PBEsol ΔSCF on r2SCAN+rVV10 geometries predicts that a surface Zn atom (bonded to 3 O, and to O of the adsorbate; 1.2 Å below the adsorbate-free surface's top heavy atom; one of 2 alike) beside intact adsorbed HCOOH on hydroxylated wurtzite ZnO(0001) surface with 5.6 OH per nm² in bridge sites (0.92 nm⁻² coverage) (remark: the slab has an unscreened polarization field; the slab's own field lowers the top's lines by roughly 0.2 eV against the substrate's; at best metastable, as a reacted form is lower; a bond of the surface opens) has a Zn 2p3/2 binding energy shift relative to the substrate peak of 0.20 eV.